Within r2SCAN, an O atom (of a hydroxyl; neighbours Ga at 1.92 Å (which has 4 O), Zn at 2.17 Å (4 O), In at 2.19 Å (6 O); H at 0.989 Å; 0.99 Å from the defect) at interstitial H (charge +1; as a hydroxyl; nearest metals Ga at 2.4 Å, Zn at 2.6 Å, Ga at 2.6 Å, In at 2.7 Å and In at 2.7 Å) in a-InGaZnO₄ (cooling rate 270 K/ps) (remark: such values missed their lab check; a learned potential made the glass) is found to have a quadrupole coupling C_Q of ¹⁷O of -4.36 MHz and a field-gradient asymmetry η of 0.59.